## RhPdZnAl (P4mm), -1.5% uniaxial strain along [110]
PET-MAD-S 1.6 (machine-learned potential) results
frequency of the lowest Γ-point optical mode (negative values denote imaginary frequencies): 114.4 1/cm

## CsCdTlCl6 (P312), +1.5% biaxial strain in the (0001) plane
PBEsol results
frequency of the lowest Γ-point optical mode (negative values denote imaginary frequencies): 39.49 1/cm
⟨ε∞⟩: 2.991
mean long-wavelength refractive index: 1.729

## In₂PAs (R3m), +1% biaxial strain in the (0001) plane
r2SCAN results
frequency of the lowest Γ-point optical mode (negative values denote imaginary frequencies): 39.21 1/cm

## InGa2AlSb2As2 (Cm)
r2SCAN results
frequency of the lowest Γ-point optical mode (negative values denote imaginary frequencies): 48.42 1/cm